Ga3LuO6 (Cm) / MACE-MPA-0 (machine-learned potential) / formation energy: -2.4 eV per atom
SnGeSb4Se8 (Cm) / optB88-vdW (remark: doubtful: it includes the strain energy of another functional's geometry) / formation energy: -0.2 eV per atom
Hf4Zr3C3N4 (I4mm) / PET-OMat-S (machine-learned potential) / formation energy: -1.5 eV per atom
Hf3Ti5N8 (Pmmm) / GGA-PBE / formation energy: -1.7 eV per atom
Cd3Ga2O5Cl2 (I4/mmm) / PBE+D3(BJ) / formation energy: -1.2 eV per atom
SnGe7Pb4 (Cm) / DFT-LDA / formation energy: 0.2 eV per atom
GaAlN2 (C2/m) / PET-MAD-S 1.6 (machine-learned potential) / formation energy: -0.8 eV per atom
moissanite-6H (silicon carbide) / GGA-PBE / formation energy: -0.3 eV per atom [observed: formation enthalpy -65.2 kJ/mol, or -0.338 eV/atom (6H, 298 K)]
TiMoCoAl5 (P4/mmm) / GGA-PBE / formation energy: -0.3 eV per atom
La2Au2MgSn (P3m1) / r2SCAN meta-GGA / formation energy: -0.8 eV per atom
Lu2ScCd9 (P-3m1) / PET-MAD-S 1.6 (machine-learned potential) / formation energy: -0.2 eV per atom
alpha-PbO2-type tin dioxide / GGA-PBE / formation energy: -1.6 eV per atom [observed: SnO2 (cassiterite, P42/mnm): formation enthalpy -581 kJ/mol (298 K)]